We ran r2SCAN+rVV10 on triclinic AgGaSnO2 (No. 2) and found that its formation energy from the elements is -1.30 eV atom⁻¹. We ran r2SCAN on triclinic BaSn2AsN (No. 2) and found that its formation energy from the elements is -0.49 eV atom⁻¹. When W2CuSn (P-3m1) is calculated with r2SCAN, the formation energy from the elements is 0.07 eV atom⁻¹. We ran r2SCAN on monoclinic NaAg2Cu2Fe5Se10 (No. 3) and found that its formation energy from the elements is -0.43 eV atom⁻¹. When ZrNb3Fe8 (P-3m1) is calculated with r2SCAN, the formation energy from the elements is -0.06 eV atom⁻¹. When rhombohedral Ag3RuS8 (No. 148) is calculated with optB86b-vdW, the formation energy from the elements is -0.19 eV atom⁻¹. When hexagonal HoRh3B2 (No. 191) is calculated with r2SCAN, the formation energy from the elements is -0.79 eV atom⁻¹. We ran r2SCAN on La3TiP5 (P63/mcm) and found that its formation energy from the elements is -1.44 eV atom⁻¹. When trigonal ZnGaAlO4 (No. 156) is calculated with r2SCAN, the formation energy from the elements is -2.26 eV atom⁻¹. When triclinic Ca2MnNbO6 (No. 1) is calculated with r2SCAN, the formation energy from the elements is -2.96 eV atom⁻¹. When orthorhombic Ti2CoB6 (No. 51) is calculated with r2SCAN, the formation energy from the elements is -0.71 eV atom⁻¹. When tetragonal Ag2GaAlTe4 (No. 82) is calculated with r2SCAN+rVV10, the formation energy from the elements is -0.35 eV atom⁻¹. When trigonal CuGeC (No. 143) is calculated with r2SCAN, the formation energy from the elements is 0.12 eV atom⁻¹. We ran r2SCAN on rhombohedral Ni8Ga7Ge (No. 146) and found that its formation energy from the elements is -0.39 eV atom⁻¹. When monoclinic Ni3In2O6 (No. 12) is calculated with r2SCAN+U, the formation energy from the elements is -1.45 eV atom⁻¹. We ran HSE06 on tetragonal Ag2Cu2O3 (No. 141) and found that its formation energy from the elements is -0.42 eV atom⁻¹. When Ca2Y2O5 (C2/m) is calculated with r2SCAN, the formation energy from the elements is -3.52 eV atom⁻¹. We ran r2SCAN on orthorhombic Pt2TiGe (No. 59) and found that its formation energy from the elements is -0.80 eV atom⁻¹. When monoclinic In4WO5 (No. 4) is calculated with r2SCAN, the formation energy from the elements is -1.52 eV atom⁻¹. We ran r2SCAN+U on trigonal MgTiTeO6 (No. 149) and found that its formation energy from the elements is -2.31 eV atom⁻¹. We ran r2SCAN+U+rVV10 on tetragonal WSeF2 (No. 90) (spin polarisation off) and found that its formation energy from the elements is -1.13 eV atom⁻¹. We ran r2SCAN+rVV10 on Sr3As4O12I2 (R-3) and found that its formation energy from the elements is -1.98 eV atom⁻¹. When triclinic CuInAlTe4 (No. 2) is calculated with r2SCAN+rVV10, the formation energy from the elements is -0.36 eV atom⁻¹. We ran r2SCAN on orthorhombic ThZr3Ni2 (No. 42) and found that its formation energy from the elements is -0.28 eV atom⁻¹. When rhombohedral La2PtBiSb (No. 160) is calculated with r2SCAN+D4, the formation energy from the elements is -1.30 eV atom⁻¹. When tetragonal PbF4 (No. 139) is calculated with r2SCAN, the formation energy from the elements is -2.04 eV atom⁻¹. In experiments on PbF4 (I4/mmm), the formation enthalpy is -225.1 kcal/mol (single crystal, 298 K). We ran r2SCAN+U on monoclinic BaMnTaO5 (No. 12) and found that its formation energy from the elements is -2.92 eV atom⁻¹. When ZrV2O6 (Aea2) is calculated with r2SCAN+U, the formation energy from the elements is -2.91 eV atom⁻¹. When (BF3)(PF3) (P21) is calculated with r2SCAN+rVV10, the formation energy from the elements is -2.76 eV atom⁻¹. We ran r2SCAN on hexagonal Ru2CuSn (No. 194) and found that its formation energy from the elements is 0.24 eV atom⁻¹. When tetragonal TmMnC (No. 131) is calculated with r2SCAN, the formation energy from the elements is -0.38 eV atom⁻¹. When orthorhombic Ag2IrWO6 (No. 65) is calculated with r2SCAN, the formation energy from the elements is -1.14 eV atom⁻¹.